DFT results

Ta5WRu6 (Immm)
functional: DFT-PBEsol
E_f: -0.31 eV per atom

Li3AgY4Se8 (P-3m1)
functional: mBEEF
orientationally averaged effective hole mass (harmonic average): 0.458 mₑ

TaMoFe4 (P-3m1)
functional: EAM (force field)
lowest q = 0 optical phonon frequency ν_opt (minus sign if imaginary): 94.66 cm⁻¹

PdZnIn4 (P4/mmm)
functional: DFT-r2SCAN
calculated energy gap: 0.00 eV